Q: What does r2SCAN give for ZrTaV2GeSi [P4mm, No. 99] (m/n superlattice, m = 1, n = 1)?
A: The cell volume per atom is 15.7 Å³/atom.